Simulation summary

CdCl2 in R-3m by B3LYP (remark: it relaxed far from the starting structure; the highest polar mode's) → ω_TO(Γ) 209 cm^-1
pyrochlore Y2Ti2O7 in Fd-3m by BLYP (remark: the highest polar mode's) → ω_TO(Γ) 510 cm^-1